DFT results

monoclinic HfZrS2Te2 [Cm], 2D sheet, 2-layer-thick film | r2SCAN+D3(BJ) | electron affinity: 4.99 eV
calcium hexafluorotitanate (CaTiF6), (001) thin film, slab thickness of about 8 Å | r2SCAN meta-GGA | electron affinity: 4.67 eV
tetragonal ScIn2AlN4 [I-4], (100)-oriented surface, 12.0 Å slab | HSE06 hybrid DFT | electron affinity: 4.90 eV
Ga3Al2NP4, (010) thin film, ~8 Å thick, indexed on the ordered crystal's axes | HSE06 hybrid DFT | electron affinity: 3.83 eV
Mo2S2SeTe, Br substituting for Se in a sheet, 1 in 6 | HISS (remark: doubtful) | electron affinity: 3.81 eV
tetragonal In2Ga2AlAs5 [I-4m2], (100)-oriented surface, 8.2 Å slab | DFT-LDA | electron affinity: 4.09 eV
tetragonal GaMoO4F [P4/nmm], (100)-oriented surface, 10.2 Å slab | r2SCAN meta-GGA | electron affinity: 4.81 eV
monoclinic K2Sn3Te5 [C2/m], (100)-oriented surface, 13.6 Å slab | PBEsol+D3(BJ) | electron affinity: 3.35 eV